DFT results

crystal & space group & system & method & average nearest-neighbor outward relaxation at the defect site [angstrom] & maximum host-atom displacement Δr$_{max}$ [angstrom] \\
\hline
Ru$_2$PtGa$_4$ & No. 139 & neutral Ru$_\text{Ga}$, 28-atom supercell & r2SCAN & 0.075 & 0.203 \\
Hf$_3$S$_4$Te$_2$ & No. 164 & neutral V$_\text{S}$ (site 2 of 2), 36-atom supercell & r2SCAN+D3(BJ) & 0.024 & 0.046 \\